Crystal & Space group & Method & Formation enthalpy [eV atom⁻¹] \\
\hline
SrNdNiO$_{4}$ & I4mm & DFT-PBE & -2.3 \\
β′-lithium nickel phosphate & - & DFT-r2SCAN & -2.2 \\